Computed values

At the DFT (r2SCAN) level, MnAl₂S₂Se₂ (P1) shows a lowest optical phonon at the zone centre (negative if imaginary) of 90.87 cm⁻¹. At the rev-vdW-DF2 level, 1T-HfS₂ (+1.5% [112̄0] uniaxial strain, lateral dimensions fixed) shows an energy relative to the unstrained cell of 2.061 meV/atom and a uniaxial stress, positive in tension of 2.049 GPa. At the PET-OMat-S (machine-learned potential) level, ordered SnS₀.₂₅Se₀.₅Te₀.₂₅ (Cmmm) shows a shear modulus (Hill average) of 21.12 GPa, a Young's modulus (Hill average) of 54.86 GPa, a Poisson's ratio (Hill average) of 0.298, a longitudinal speed of sound in a polycrystal of 3.553 km/s, a transverse speed of sound in a polycrystal of 1.905 km/s and an elastic Debye temperature of 207.9 K. According to DFT-PBEsol, CaTlO₆Cl (P312) (remark: without LO-TO splitting) has a highest zone-center phonon of 649 cm⁻¹. At the rSCAN level, tungsten phosphide (WP) (P6₃/mmc) (starting model isostructural with NiAs) (remark: doubtful: it includes the strain energy of another functional's geometry) shows an energy relative to the Pnma structure of 38.71 meV/atom. At the DFT (r2SCAN) level, copper gold indium antimonide (CuAu₂InSb₂) (P4̄m2) shows a formation energy of 0.02 eV per atom. At the WC level, GaAl₂BAs₄ (Pmm2) (at the lattice parameters of GaAl₂BP₄) shows a calculated smallest direct gap of 0.405 eV. According to PET-MAD-S 1.6 (machine-learned potential), LaCdZnAl₂ intermetallic (I4̄m2) has a bulk modulus of 77 GPa. At the hybrid DFT (HSE06) level, W₃Te₂S₄ (P1) shows a hole mass (harmonic mean over directions) of 0.845 m_e. According to DFT-PBEsol, Rb2LuScS4 (P2/m) has a bulk modulus of 50 GPa. At the hybrid DFT (HSE06) level, YZn3Ru2 (Cmmm) (on the lattice of YZn3Co2) shows a lowest optical phonon at the zone centre (negative if imaginary) of 36.25 cm⁻¹. At the hybrid DFT (HSE06) level, chalcopyrite AgInS₂ (shear strain of +4.5% between the [100] and [001] directions) shows a calculated smallest direct gap of 1.502 eV, an energy relative to the unstrained cell of 3.845 meV/atom and a shear stress of 1.102 GPa. In experiments on unstrained AgInS2 (chalcopyrite, I-42d), the band gap is 1.87 eV (direct). According to hybrid DFT (HSE06), Ba3SrC8 (C2) (+1.8% shear strain between [100] and [010]) has a lowest optical phonon at the zone centre (negative if imaginary) of 45.17 cm⁻¹. At the DFT (LDA) level, L10 AgPd (P4/mmm) (1/1 superlattice) shows a density of states within about 0.4 eV of the Fermi level of 0.654 states/eV per atom. At the DFT (r2SCAN) level, KZnP (P63/mmc) shows a formation energy of -0.59 eV per atom. According to evGW0@PBEsol, BeO (F-43m) has a calculated smallest direct gap of 10.66 eV. Experiment gives BeO (wurtzite, P63mc) a band gap of 10.63 eV (77 K, direct). According to PET-OMat-S (machine-learned potential), Nb₂AlSiGe (Imm2) has a lowest optical phonon at the zone centre (negative if imaginary) of 71.65 cm⁻¹. According to DFT-PBEsol, monoclinic BaBiO₃ (C2/m) ((001) plane strained biaxially by +2%, remaining dimensions unchanged) has an energy relative to the unstrained cell of 9.897 meV/atom, a mean in-plane stress, positive in tension of 4.635 GPa and a density of states within about 0.2 eV of the Fermi level of 0.066 states/eV per atom. According to DFT-PBEsol, HfCuGaAl (Pmmm) has a lowest optical phonon at the zone centre (negative if imaginary) of 103.7 cm⁻¹, an electron-phonon coupling constant λ of 0.274 and an electrons' mean free path at 300 K of 11.79 nm. According to hybrid DFT (HSE06), Bi5SbWO12 (P1) (+3% biaxial strain in the (010) plane) has a calculated band gap of 3.36 eV. At the HSE12 level, Ga3Al2N4P (R3m) (-1% biaxial strain in the (10-10) plane) shows an energy relative to the unstrained cell of 2.635 meV/atom and a mean in-plane stress, positive in tension of -3.601 GPa. According to DFT (r2SCAN), BeZnTe2 (Pmn21) (-1.2% uniaxial strain along [001]) has a longest distance from Be to its first shell of neighbours of 2.491 Å and a mean transverse strain of 0.388 %. According to MACE-MPA-0 (machine-learned potential), hexagonal SrAl₂O₄ (P6₃22) (at the lattice parameters of BaAl₂O₄) (remark: without LO-TO splitting) has a highest zone-center phonon of 945 cm⁻¹. According to DFT (r2SCAN), ScTi₅ intermetallic (P6̄2m) has a lattice constant a of 5.205 Å, a lattice constant c of 4.675 Å, a density of 4.303 g/cm³, a mean distance to the nearest neighbour of 2.898 Å and a mean distance from Ti to its 12 nearest neighbours of 2.954 Å.